Relaxed structures from a DFT study of an O vacancy near the interface of orthorhombic HfO2(100) on amorphous SiO2

They can include metastable forms and reference structures, such as a clean host or a free molecule. Learned potentials proposed many of the starting structures, and made any amorphous part.

A periodic cell (Hf100O347Si74), relaxed in HSE06:
521
Lattice="11.312 11.2991 0 -11.2096 11.2991 0 0 0 25.829" pbc="T T T"
O -1.614 7.972 0.014
O -0.097 10.22 0.041
O -1.573 19.265 0.022
O -0.044 21.515 0.04
O 2.868 6.011 0.154
O -6.324 7.639 0.221
O 4.931 7.651 0.216
O -4.498 12.373 0.154
O 6.765 12.375 0.152
O 2.923 17.308 0.162
O 0.338 6.76 0.327
O -4.023 8.841 0.266
O 7.233 8.841 0.272
O -1.941 13.209 0.3
O 9.324 13.205 0.294
O 0.388 18.063 0.325
O -8.814 10.916 0.384
O 2.443 10.92 0.388
O 4.921 15.447 0.424
O -6.351 15.44 0.465
Hf -8.808 13.132 0.94
Hf 2.446 13.135 0.948
Hf -2.188 4.116 0.95
Hf 1.087 4.949 0.951
Hf -2.141 15.416 0.968
Hf 1.137 16.258 0.961
Hf -7.716 9.291 1.089
Hf 3.543 9.299 1.092
Hf -0.004 8.57 1.191
Hf 0.037 19.868 1.195
Hf 4.608 5.891 1.282
Hf -4.454 10.679 1.26
Hf 6.807 10.684 1.262
Hf 4.668 17.172 1.292
Hf -3.064 7.378 1.404
Hf -0.79 11.906 1.435
Hf 10.474 11.905 1.433
Hf -5.328 14.08 1.372
Hf 5.929 14.092 1.355
Hf -3.025 18.67 1.415
O -0.4 3.703 1.846
O -2.503 10.703 1.753
O 8.756 10.705 1.754
O -6.988 12.889 1.784
O 4.271 12.905 1.787
O -4.707 6.189 1.881
O 1.857 8.421 1.903
O -0.348 15.001 1.855
O -4.672 17.478 1.899
O 1.902 19.724 1.896
O 0.944 1.088 2.448
O 2.009 3.39 2.414
O -5.945 10.048 2.401
O 5.312 10.055 2.401
O 0.991 12.39 2.45
O -3.543 14.618 2.438
O 7.72 14.622 2.419
O 2.061 14.69 2.434
O -2.404 5.591 2.574
O -7.11 7.874 2.644
O -1.368 7.9 2.555
O 4.152 7.876 2.643
O -2.369 16.888 2.586
O -1.33 19.2 2.559
O 3.225 5.56 2.661
O -0.265 10.188 2.672
O -4.746 12.306 2.723
O 6.512 12.314 2.722
O 3.256 16.863 2.656
O -0.216 21.487 2.673
O 0.733 6.111 2.947
O 0.766 17.419 2.946
O -3.777 8.638 2.987
O 7.474 8.64 2.99
O -8.242 10.673 3.019
O 3.018 10.682 3.017
O 5.343 15.301 3.03
O -1.492 1.621 3.108
O -1.444 12.918 3.113
O -5.915 15.249 3.087
Hf 0.264 2.836 3.602
Hf -4.226 5.095 3.641
Hf 2.423 7.287 3.615
Hf -6.617 11.801 3.597
Hf 4.643 11.812 3.598
Hf 0.309 14.134 3.611
Hf 2.465 18.594 3.609
Hf -2.019 9.654 3.709
Hf 9.239 9.657 3.709
Hf -4.206 16.385 3.671
Hf 3.431 4.044 4.015
Hf -0.986 6.271 4.011
Hf -5.624 8.552 3.96
Hf 5.628 8.563 3.964
Hf -9.997 10.836 3.977
Hf 1.262 10.832 3.976
Hf -3.292 13.103 4.022
Hf 7.973 13.106 4.015
Hf 3.471 15.355 4.011
Hf -0.951 17.571 4.015
O -7.725 13.262 4.449
O -0.958 4.22 4.516
O -5.451 6.499 4.481
O 5.792 6.505 4.491
O 1.257 8.75 4.5
O -3.186 11.056 4.528
O 8.071 11.057 4.527
O 3.54 13.264 4.461
O -0.911 15.518 4.524
O 1.305 20.051 4.505
O 0.515 1.286 5.013
O -1.718 8.067 5.045
O -6.208 10.312 5.013
O 5.049 10.32 5.015
O 0.563 12.581 5.017
O 7.328 14.856 5.05
O -1.68 19.372 5.048
O 2.804 5.769 5.115
O -3.956 14.85 5.076
O 2.792 17.102 5.11
O 1.665 3.541 5.195
O -2.818 5.804 5.199
O -7.33 8.049 5.24
O 3.918 8.053 5.239
O -0.583 10.335 5.247
O 1.722 14.834 5.211
O -2.779 17.099 5.207
O -0.533 21.636 5.245
O -5.056 12.593 5.304
O 6.211 12.595 5.306
O 0.211 6.51 5.706
O -4.33 8.793 5.674
O 6.922 8.793 5.679
O 2.46 11.047 5.712
O -8.792 11.054 5.708
O 4.707 15.549 5.716
O 0.224 17.81 5.721
O -2.082 13.323 5.752
O 9.182 13.321 5.75
Hf -2.189 4.069 6.278
Hf 4.565 6.319 6.266
Hf 0.079 8.595 6.25
Hf -4.435 10.854 6.265
Hf 6.828 10.853 6.267
Hf -8.9 13.11 6.257
Hf 2.347 13.09 6.263
Hf -2.142 15.368 6.289
Hf 4.606 17.619 6.264
Hf 0.126 19.895 6.253
Hf 1.375 5.104 6.648
Hf -3.174 7.396 6.581
Hf -7.624 9.641 6.598
Hf 3.638 9.64 6.603
Hf -0.888 11.926 6.598
Hf 10.38 11.929 6.595
Hf -5.389 14.185 6.633
Hf 1.409 16.412 6.647
Hf -3.123 18.699 6.584
Hf 5.886 14.168 6.65
O -4.861 6.207 7.105
O 1.914 8.527 7.131
O -4.803 17.496 7.1
O 1.964 19.824 7.127
O -0.359 3.964 7.159
O -2.621 10.79 7.162
O 8.642 10.79 7.162
O -7.088 13.041 7.175
O 4.164 13.038 7.18
O -0.313 15.261 7.165
O 0.836 1.139 7.574
O -1.394 7.927 7.622
O -5.866 10.203 7.633
O 5.395 10.207 7.637
O 0.879 12.434 7.579
O -1.345 19.231 7.628
O 3.149 5.644 7.679
O -3.608 14.726 7.702
O 7.66 14.726 7.701
O 3.195 16.941 7.676
O -2.513 5.664 7.814
O -6.997 7.944 7.837
O 4.262 7.954 7.847
O -0.263 10.173 7.797
O -2.461 16.964 7.819
O -0.21 21.475 7.795
O 1.983 3.38 7.908
O -4.712 12.456 7.941
O 6.55 12.456 7.944
O 2.035 14.677 7.909
O 0.771 6.238 8.331
O -3.757 8.528 8.321
O 7.502 8.529 8.323
O 0.82 17.54 8.336
O -1.518 1.74 8.411
O -8.188 10.779 8.357
O 3.07 10.783 8.36
O -1.469 13.041 8.411
O 5.291 15.241 8.413
O -5.983 15.258 8.37
Hf 0.183 2.869 8.921
Hf -4.337 5.195 8.887
Hf 2.499 7.402 8.857
Hf -2.067 9.697 8.855
Hf 9.195 9.701 8.855
Hf -6.483 11.936 8.928
Hf 4.775 11.938 8.932
Hf 0.236 14.169 8.924
Hf -4.285 16.496 8.885
Hf 2.551 18.699 8.857
Hf -10.036 10.783 9.127
Hf 1.221 10.781 9.131
Hf -1.086 6.393 9.162
Hf -1.036 17.695 9.167
Hf 3.414 4.024 9.325
Hf -5.578 8.668 9.271
Hf 5.683 8.673 9.275
Hf -3.31 13.214 9.322
Hf 7.953 13.215 9.327
Hf 3.467 15.319 9.329
O 1.211 8.731 9.644
O 1.263 20.031 9.641
O -5.581 6.575 9.672
O 5.68 6.577 9.669
O -0.982 4.328 9.81
O -0.93 15.629 9.813
O -3.016 11.214 9.94
O 8.245 11.216 9.942
O -7.686 13.253 9.963
O 3.571 13.25 9.971
O 0.636 1.219 10.081
O 0.683 12.516 10.086
O 2.725 5.814 10.234
O -1.695 8.134 10.21
O -6.114 10.432 10.223
O 5.144 10.435 10.228
O 2.775 17.112 10.234
O -1.645 19.436 10.213
O -0.592 10.339 10.331
O -0.539 21.64 10.329
O -2.878 5.949 10.37
O -3.937 14.999 10.378
O 7.328 14.999 10.384
O -2.828 17.249 10.371
O -7.388 8.167 10.507
O 3.874 8.167 10.514
O 1.603 3.53 10.593
O -5.049 12.749 10.588
O 6.214 12.75 10.591
O 1.652 14.827 10.597
O -4.285 8.919 10.94
O 6.975 8.922 10.945
O 0.005 6.541 10.995
O -6.566 15.59 11.017
O 4.688 15.59 11.032
O 0.057 17.841 10.997
O -2.15 2.2 11.128
O -9 10.815 11.092
O 2.257 10.813 11.096
O -2.103 13.499 11.129
Hf 4.448 6.381 11.413
Hf 0.125 8.634 11.414
Hf 4.497 17.68 11.414
Hf 0.177 19.935 11.413
Hf -2.251 4.259 11.468
Hf -9.041 12.849 11.48
Hf 2.216 12.847 11.486
Hf -2.201 15.557 11.467
Hf -4.55 10.925 11.636
Hf 6.709 10.927 11.641
Hf -1.264 11.708 11.649
Hf 9.997 11.707 11.648
Hf 1.234 5.253 11.827
Hf -3.055 7.533 11.815
Hf 1.284 16.551 11.829
Hf -3.004 18.833 11.817
O -4.897 6.336 12.134
Hf -5.316 14.338 12.075
Hf 5.943 14.34 12.078
O -4.846 17.635 12.134
O 1.816 8.211 12.276
Hf -7.92 9.47 12.278
Hf 3.339 9.469 12.282
O 1.868 19.512 12.273
O -0.443 3.978 12.487
O -0.394 15.277 12.489
O 0.287 1.477 12.581
O -2.824 11.047 12.56
O 8.437 11.05 12.562
O 0.335 12.777 12.586
O 3.011 5.789 12.801
O 3.06 17.089 12.803
O -1.392 8.158 12.858
O -0.302 10.286 12.903
O -7.742 12.3 12.925
O 3.514 12.297 12.93
O -1.34 19.457 12.858
O -0.25 21.586 12.902
O -2.499 5.785 12.955
O -6.093 10.356 13.042
O 5.167 10.355 13.047
O -2.447 17.083 12.954
O -6.653 7.716 13.134
O 4.608 7.714 13.138
O -5.128 12.56 13.09
O 6.129 12.56 13.093
O 1.897 3.271 13.231
O 1.946 14.57 13.235
O -3.753 15.088 13.19
O 7.507 15.088 13.192
Si 0.286 2.864 13.385
Si 0.334 14.164 13.389
Si -5.173 7.202 13.544
Si 6.087 7.2 13.546
O -3.985 8.24 13.52
O 7.276 8.238 13.523
O -6.674 14.709 13.547
O 4.585 14.705 13.555
O 0.808 5.83 13.748
Si -6.426 11.809 13.742
Si 4.832 11.809 13.746
O 0.857 17.13 13.749
Si -0.947 9.256 13.991
Si -0.895 20.555 13.99
Si -3.46 5.137 14.112
Si -3.408 16.434 14.112
O -8.536 9.842 14.151
O 2.723 9.841 14.155
Si 3.164 3.497 14.35
Si 2.284 6.106 14.29
Si 2.334 17.405 14.291
Si 3.213 14.796 14.354
O -4.796 5.984 14.587
O -4.744 17.279 14.588
O -0.262 2.674 14.842
O 0.322 8.704 14.805
O -0.213 13.974 14.845
O 0.376 20.004 14.803
O 2.895 4.87 15.144
O -2.075 9.593 15.1
O 9.188 9.593 15.1
O 2.943 16.17 15.146
O 2.549 7.418 15.165
Si 1.894 8.904 15.153
O 2.602 18.719 15.163
Si 1.948 20.205 15.151
O -6.451 11.972 15.368
O 4.807 11.973 15.373
O -8.362 13.634 15.436
O 2.896 13.635 15.441
O -2.578 4.977 15.451
O -2.525 16.274 15.45
O -10.833 11.593 15.958
O 0.43 11.594 15.959
Si -0.238 1.762 16.172
Si -0.186 13.061 16.175
Si -7.121 13.12 16.33
Si 4.137 13.121 16.333
O -1.777 7.346 16.418
O -1.725 18.644 16.416
O -6.184 14.451 16.496
O 5.073 14.453 16.499
Si -2.069 8.935 16.596
O -1.738 12.861 16.577
O 9.521 12.865 16.571
Si -2.016 20.233 16.594
Si -1.88 5.763 16.694
O 1.815 9.512 16.673
Si -1.828 17.061 16.693
O 1.869 20.812 16.67
O -0.486 5.012 17.032
O -0.434 16.312 17.035
Si 0.582 10.453 17.123
Si 0.634 21.751 17.122
O 0.543 2.627 17.288
O 0.595 13.927 17.291
O -3.75 14.378 17.265
O 7.508 14.379 17.266
O -3.491 9.146 17.398
O 7.771 9.145 17.395
O -0.826 9.656 17.367
O -0.773 20.952 17.366
Si -5.206 14.887 17.704
Si 6.053 14.889 17.706
O -7.542 12.686 17.839
O 3.715 12.689 17.843
Si -2.56 13.469 17.82
Si 8.7 13.47 17.817
Si -0.224 3.804 18.092
O -2.665 5.564 18.075
Si -0.172 15.104 18.095
O -5.149 16.459 18.11
O 6.112 16.461 18.111
O -2.615 16.863 18.073
O -10.348 11.277 18.478
O 0.911 11.28 18.479
O -1.578 3.094 18.663
O -3.2 12.261 18.661
O 8.062 12.258 18.655
O -1.527 14.394 18.666
Si -4.205 8.906 18.862
Si 7.056 8.907 18.858
Si -3.958 5.805 18.971
O -5.677 14.06 19.005
O 5.582 14.063 19.008
Si -3.908 17.104 18.969
O 5.443 9.053 19.149
O -5.819 9.048 19.152
O 0.653 4.307 19.322
O -3.974 7.374 19.263
O 7.283 7.374 19.258
Si -6.975 13.152 19.303
Si 4.284 13.155 19.306
O 0.704 15.605 19.327
O 1.255 6.878 19.662
O 1.304 18.175 19.668
O -3.49 9.936 19.882
O 7.773 9.934 19.879
Si 0.327 10.921 19.94
Si -2.796 11.385 19.95
Si 8.465 11.384 19.946
Si 0.379 22.217 19.939
O -1.22 11.25 20.017
O 10.042 11.25 20.016
O 0.53 9.343 20.054
O -6.508 11.851 20.11
O 4.752 11.853 20.111
O 0.581 20.639 20.056
Si 1.146 5.418 20.35
O -7.935 13.963 20.345
O -3.824 5.061 20.39
O -8.197 8.697 20.382
O 3.065 8.701 20.375
O 3.325 13.963 20.352
O -3.773 16.364 20.391
Si 1.197 16.714 20.356
Si 1.532 8.21 20.543
Si 1.581 19.506 20.549
Si -6.591 8.775 20.574
Si 4.67 8.779 20.571
O 2.618 5.092 20.893
O 2.67 16.39 20.899
O -10.226 11.738 21.118
O 1.034 11.741 21.12
O 8.028 12.19 21.248
O -6.147 15.648 21.187
O 5.115 15.645 21.196
O -6.081 7.432 21.325
O 5.18 7.436 21.322
O -3.229 12.191 21.255
Si 3.55 3.897 21.394
Si 3.602 15.196 21.402
O 0.175 5.504 21.646
O -6.22 9.912 21.669
O 5.038 9.914 21.669
Si -6.533 11.483 21.689
Si 4.726 11.485 21.69
Si -4.647 15.92 21.669
Si 6.617 15.916 21.671
O 0.227 16.799 21.653
O 1.058 7.921 22.068
O 1.106 19.218 22.074
O -3.998 14.566 22.239
O 7.267 14.563 22.24
O -7.955 11.748 22.343
O 3.304 11.751 22.345
Si -3.98 12.973 22.41
Si 7.282 12.97 22.408
Si -9.527 11.956 22.539
Si 1.732 11.961 22.541
O -5.469 12.364 22.522
O 5.791 12.365 22.523
O -4.776 5.769 22.809
Si 0.443 6.608 22.807
O -4.732 17.071 22.808
Si 0.494 17.903 22.815
Si -5.808 7.02 22.868
Si 5.451 7.026 22.867
O 3.348 3.66 22.989
O 3.398 14.959 22.997
O 1.373 2.128 23.137
O 1.422 13.431 23.142
O 4.074 6.701 23.63
O 4.129 17.988 23.631
O -0.912 6.754 23.665
O -5.099 8.216 23.725
O 6.163 8.221 23.724
O -10.023 10.876 23.651
O 1.237 10.88 23.652
O -0.863 18.047 23.671
O 1.606 6.215 23.839
O -3.134 12.719 23.769
O 8.13 12.708 23.765
O 1.659 17.51 23.844
Si 2.498 2.842 24.104
Si 2.546 14.144 24.112
Si 2.811 6.958 24.643
Si 2.869 18.248 24.646
O -7.903 13.038 24.938
O 3.351 13.038 24.945
O 2.641 8.479 25.155
Si -5.396 8.672 25.227
Si 5.865 8.682 25.225
Si -10.115 11.059 25.235
Si 1.143 11.064 25.236
O 2.703 19.772 25.152
Si -1.116 6.427 25.254
Si -3.31 13.224 25.265
Si 7.955 13.219 25.258
Si -1.072 17.725 25.261
O 1.866 3.57 25.466
O -0.629 4.781 25.506
O 1.915 14.871 25.478
O -0.582 16.082 25.521
O -6.063 10.095 25.62
O 5.198 10.103 25.619
O -3.806 14.716 25.635
O 7.464 14.715 25.618
O 0.585 1.224 25.756
O -2.661 5.886 25.805
O 0.632 12.527 25.758
O -2.618 17.181 25.813
